| crystal | symmetry | system | method | remark | result |
|---|---|---|---|---|---|
| diamond cubic silicon | - | Au on a lattice site neighboring Bi on a lattice site, μ_tot(q = +1) = 3 μB, μ_tot(q = 0) = 2 μB, q = 0 in a metastable atomic configuration | HSE06 | the spin is unsure | (0/+1) defect level above the top of the valence band 0.24 eV; (0/+1) defect level below the bottom of the conduction band 0.90 eV |
| β-Si3N4(0001) with 6.0 NH2 and 6.0 NH per nm² | - | reaction N-W(NtBu)2(NMe2)* + NH3 + NH3 → N-W(NtBu)2(NH2)* + HNMe2 + NH3 (co-reactant's ligand exchange; following N-H* + W(NtBu)2(NMe2)2 → N-W(NtBu)2(NMe2)* + HNMe2; the grafted W is bonded to one NH of the surface), 1.50 nm² cell | r2SCAN+rVV10 | - | slab HOMO energy vs. vacuum after reaction (any gas-phase product removed) -4.30 eV; vacuum-referenced LUMO level of the slab after the step and desorption of any gaseous product -0.92 eV; change in slab dipole per cell along the outward normal from before to after the step, once any volatile product has left 0.01 e Å |
| 4H-SiC(000-1), with one H on each top C atom | - | etch step (*Si)3CH + NF2(g) → (*Si)3C• + NHF2(g) (NF2• taking H), 0.98 nm² cell | HSE06-D3(BJ)//r2SCAN+rVV10 | not checked against measurements; its electronic state is in doubt; on the hexagonally stacked one of this polytype's two terraces | energy of adsorption before reaction (negative = favourable) -0.13 eV |
| a-InGaZnO (In:Ga:Zn = 3:1:1) | - | In atom (bonded to 5 O; 2.86 Å from the defect) at interstitial H (charge +1; as a hydroxyl; nearest metals Zn at 2.2 Å, In at 2.4 Å, In at 2.6 Å, Ga at 2.6 Å and In at 2.9 Å) | r2SCAN | not checked against measurements; a learned potential made the glass; without the cell's charged background, about 0.2 eV higher per unit of positive charge; with the core hole its sign may differ | initial-state In 1s binding energy relative to the average for indium in the defect-free film 0.17 eV; change in the atom's initial-state In 1s binding energy on introducing the defect 0.10 eV |
| a-InGaZnO (In:Ga:Zn = 1:2:1) | - | Zn atom (bonded to 5 O at 1.98 to 2.16 Å), defect-free, melt-quenched sample 5 | r2SCAN | such values missed their lab check; a learned potential made the glass | nuclear quadrupole coupling constant C_Q of ⁶⁷Zn -13.0 MHz; asymmetry parameter of the nuclear quadrupole interaction 0.62 |
| a-InGaZnO (In:Ga:Zn = 1:4:1) | - | O atom (bonded to 1 In and 2 Ga; 2.92 Å from the defect) at an O vacancy holding one H (charge -1; as H on metal; the missing O was bonded to 1 In, 1 Ga and 1 Zn; nearest metals Ga at 1.7 Å, In at 2.0 Å, Zn at 2.2 Å, Ga at 3.2 Å and Ga at 3.7 Å) | r2SCAN | such values missed their lab check; a learned potential made the glass; metals trap two of the electrons, and in HSE06 such forms are almost never as stable as charge +1 | C_Q (e²qQ/h) of ¹⁷O 4.97 MHz; asymmetry parameter of the nuclear quadrupole interaction 0.49 |
| trigonal ditantalum nitride (Ta2N) | P-3m1, trigonal | random distribution of Ru on the Ta sublattice, concentration 18% on the tantalum sublattice, 12.1 per 100 sites overall, frozen ions, orientationally averaged | PBEsol + Kubo-Greenwood | - | ρ0 149 micro-ohm cm; concentration-normalised residual resistivity of the defects 12 μΩ cm per % of sites |
| MoCl4 on Cl-precovered Mo(321) (7.2 Cl/nm²) | - | A = 1.11 nm² | rev-vdW-DF2 | this method missed its lab check on clean surfaces; the layer rearranges into a higher form than its reference, and a lower one may exist; an adsorbed state may be short-lived; it may split as it lands | adsorption energy (negative values indicate binding) -3.32 eV; coverage-induced change in adsorption energy from the clean surface (positive if weaker) 2.65 eV |
| the reaction Rh(acac)(cod)* → Rh(acac)* + cod* on Rh(111) precovered with 5.1 O per nm² | - | 1.57 nm² cell, acac: acetylacetonate, cod: 1,5-cyclooctadiene | harmonic transition-state theory on r2SCAN+rVV10//rev-vdW-DF2 | the same calculation in rev-vdW-DF2 missed its lab check on clean surfaces' barriers; the barrier may be far too high, as the path may not begin at the reactant's lowest pose; any barrier to entering the layer is left out; only an estimate, as no saddle converged; the slab's lower magnetic state isn't used; may be too fast, as any rise to the separated fragments isn't counted | log10 of the reactive sticking coefficient at 300 °C, neglecting site blocking by the layer -0.9 |
| 8-formula-unit perovskite BaTiO3 cell containing 2 Na in place of Ba and 1 vacant O site | - | 0 K clamped monodomain response, lowest-energy atomic arrangement found, zero-stress geometry in Pm, axes apc ≤ bpc ≤ cpc | PBEsol | the same calculation in r2SCAN+rVV10 missed its lab check; the cell is polar, so this may be a frozen ferroelectric's response | large-signal permittivity along a over ±1 MV/cm 159; induced polarization along the a axis at E = 1 MV/cm 13.99 μC/cm²; Wst (1 MV/cm, E ∥ a) 5.09 J/cm³ |
| perovskite CaTiO3 with 1 Ca replaced by Bi and 1 Ti by Sc in a supercell of 8 formula units | - | one stress-free quasi-random supercell, space group: P1, pseudocubic axes: a ≤ b ≤ c, single domain, temperature: 0 K, strain: fixed | LDA | the same calculation in r2SCAN+rVV10 missed its lab check; the perovskite cell's tilts and polarity may come from its cation order; functionals disagree on how polar it is; the cell is polar, so this may be a frozen ferroelectric's response; r2SCAN+rVV10 overestimates undoped CaTiO3's permittivity | minimum principal static relative permittivity 123; second-largest eigenvalue of the total (electronic + ionic) dielectric tensor 154; highest principal value of the static permittivity tensor 208 |
| orthorhombic silicon carbodiimide nitride (Si2CN4) | Aea2, orthorhombic | W replacing Si | HSE06 | - | nearest-neighbor W-N distance (charge state -4) 1.80 angstrom; off-centre displacement of the W atom at charge -4 0.92 angstrom |
| monoclinic zirconia | P2_1/c, monoclinic | W replacing Zr, charge -1, spin 3/2, about C1 symmetry, nucleus: O with 2 Zr at 2.00 to 2.15 Å and 1 W at 2.03 Å, 2.03 Å from the atom with the most spin | HSE06 | - | principal component of A(¹⁷O) with the smallest absolute value 0.93 MHz; ¹⁷O principal hyperfine coupling constant (middle by magnitude) -1.68 MHz; principal component of A(¹⁷O) with the largest absolute value 4.38 MHz; core-polarisation term of the isotropic ¹⁷O HFCC 0.94 MHz |
| uncovered (111) face of CoSi2 with a terminal silicon–cobalt–silicon trilayer | - | Cl atom (in Cl3Ta; bonded to Ta, and to Si of the surface) of reacted TaCl5 (split into Cl3Ta (on Co and Si), Cl (on Si) and Cl (on Co and Si)), coverage = 0.91/nm2 | PBEsol ΔSCF on r2SCAN+rVV10 geometries | not checked against measurements; other products may be lower | ΔEB(Cl 2p3/2) + Φ(adsorbate-free surface), relative to the average over 5 Cl bonded to Ta in gaseous TaCl5 -2.08 eV |
| bare tetragonal SrTiO3(001), SrO-ended | - | ordered monolayer of the alcohol C4H10O (R-OH → RO* + H*, R = butyl, H* on a surface anion), 3.3 molecules per nm², 1 per cell | rev-vdW-DF2 | this kind of calculation missed its lab check | monolayer thickness d between the uppermost atoms of the uncoated substrate and of the molecules, neglecting H 3.5 angstrom |
| gaseous Ag(PF3) | - | name: (trifluorophosphine)silver | G0W0@ωB97X-D3(BJ)//ωB97X-D3(BJ) | not checked against measurements | binding energy of occupied level 13, counted from the highest, with levels of like energy grouped 39.7 eV |